DFT results

CaMg5Ta2O2N6 [Pc, no. 7] by r2SCAN -> electronic part of the relative permittivity (εel) 6.74, minimum optical phonon frequency at q = 0 87 cm⁻¹, highest phonon frequency at Γ with the non-analytical term correction 796 cm⁻¹, average frequency of the IR-active modes 275 cm⁻¹